* a-InGaZnO4 (cooling rate 270 K/ps), 24 Ga atoms, quenched sample no. 7, free of defects: DFT (r2SCAN) (remark: not checked against measurements; a learned potential made the glass) mean Ga 1s core-level binding-energy shift in the initial-state approximation for the 18 sites bonded to 4 O, with respect to the mean of all Ga sites 0.01 eV, mean Ga 1s core-level binding-energy shift in the initial-state approximation for the 6 sites bonded to 5 O, with respect to the mean of all Ga sites -0.03 eV